AlCo<sub>4</sub>Mn<sub>3</sub> [#229] by r2SCAN -> volume per atom 11.4 Å³/atom
ReZrP [#62] by r2SCAN -> ΔH<sub>f</sub> -0.91 eV atom⁻¹
Cs2HgZnF6 [P-6m2] by r2SCAN+rVV10 -> ΔH<sub>f</sub> -2.54 eV atom⁻¹
Ir<sub>4</sub>EuSi<sub>3</sub> [#123] by PBE -> mass per unit volume 12.74 g/cc, decomposition energy (negative if stable) 7 meV/atom, cohesive energy per atom 6.43 eV atom⁻¹, N(E<sub>F</sub>) 0.55 per eV per atom
Ti<sub>3</sub>O<sub>6</sub>B [#176] by PBE -> net magnetic moment μ 0.00 μ_B/atom
PdMnCsF<sub>6</sub> [#76] by r2SCAN+rVV10 -> volume per atom 16.2 Å³/atom
Co<sub>2</sub>BiRbO<sub>6</sub> [#12] by r2SCAN+rVV10 -> bulk modulus 66 GPa
CsMgFeTe3 [Cmcm] by r2SCAN -> volume per atom 35.0 Å³/atom
Chevrel-phase Mo<sub>3</sub>S<sub>4</sub>, no spin by r2SCAN -> shear modulus of elasticity 30 GPa, Young's modulus E 78 GPa
LiClO<sub>4</sub> (lithium perchlorate) [#82] by r2SCAN -> net magnetic moment μ 0.00 μ_B/atom
Y<sub>2</sub>Ca<sub>3</sub>Te<sub>6</sub> [#166] by r2SCAN -> r2SCAN high-frequency relative permittivity 6.84
Mn<sub>2</sub>NaO<sub>4</sub> [#160] by PBE -> largest atom-resolved magnetic moment 3.03 μ_B, μ<sub>0M</sub> 0.28 T, modulus of the electron spin polarization P(E<sub>F</sub>) 100 %, FM stabilisation energy against the most favourable competing order -14.9 meV per magnetic atom
CrYBa<sub>2</sub>O<sub>6</sub> [#225] by r2SCAN+U -> net magnetic moment μ 0.10 μ_B/atom
MnFeF5 [P4/n] by r2SCAN+U -> volume per atom 13.6 Å³/atom
VOF2 [Cc] by r2SCAN+U+rVV10 -> ΔH<sub>f</sub> -2.84 eV atom⁻¹
Al<sub>3</sub>PdNi [#156] by r2SCAN -> mass per unit volume 5.55 g/cc, decomposition energy (negative if stable) 21 meV/atom, cohesive energy per atom 4.61 eV atom⁻¹, N(E<sub>F</sub>) 0.23 per eV per atom